(101) face of alpha-cristobalite (SiO2) bearing 4.9 fluorine atoms per square nanometer, C atom (bonded to 3 H and Si; one of 3 alike) of intact adsorbed SiMe3(NMe2), surface coverage 0.61 nm⁻² by HSE06 ΔSCF on r2SCAN+rVV10 geometries (remark: not checked against measurements) => C 1s CLS (reference: C bonded to 3 H and 1 Si in gaseous TMSDMA) 0.82 eV